| Formula | Space group | System | Functional | Remark | Solution energy of Ni relative to bulk Ni and bulk Ru [eV] |
|---|---|---|---|---|---|
| RuTi intermetallic | Pm-3m | Ni at the Ru position (Ni_Ru) | r2SCAN | not checked against measurements | 1.18 |